Simulation summary

compound	system	theory	remark	result
amorphous Zn2SiO4	reaction Si-O + H2O → Si-OH + H-O of one molecule with one Si-O bond, at one 1.65 Å bond picked as typical, with the attacked Si bonded to 4 O, and the leaving O to 1 Si and 2 Zn at angles of 117° and 134° to the bond	PBE0-D3(BJ) on r2SCAN+rVV10 geometries	the same calculation in r2SCAN+rVV10 missed its lab check on reaction energies; a learned potential made the glass; other bonds change too; the search is unsure in glasses with a metal	overall reaction energy from the free gas molecule and guest-free glass to the product (negative if downhill) 0.42 eV
surface reaction CNH_ads → CN_ads + H_ads on HfN(100), Hf/N termination	-	r2SCAN+rVV10//rev-vdW-DF2	not checked against measurements; the program warned about an electronic state	surface reaction energy ΔE, each adsorbate in its own cell -1.02 eV